First-principles data

Within ωB97X-D3(BJ), gaseous BH(tBu)2⁻ (doublet, anion of: bis(tert-butyl)borane) (remark: more diffuse functions might bind the anion more; the ion is at best metastable) is found to have a net Hirshfeld charge on the B atom of -0.13 e, a Hirshfeld charge of the lone H atom attached to the central B atom of -0.12 e, a Hirshfeld charge on each tert-butyl ligand of -0.37 e, a Hirshfeld spin population ρ_spin(B) of 0.57, a spin population (Hirshfeld) of the terminal hydrogen attached to the central boron of 0.05 and a Hirshfeld spin population on each tert-butyl ligand of 0.19. gaseous BMe2(acac) (name: (acetylacetonato)dimethylborane) was studied in ωB97X-D3(BJ), where its net Hirshfeld charge on the B atom equals 0.14 e, its lowest sum of Hirshfeld atomic charges over one CH3 ligand equals -0.14 e, its Hirshfeld charge per methyl ligand (most positive value) equals -0.13 e and its net charge on the acac moiety from Hirshfeld population analysis equals 0.13 e.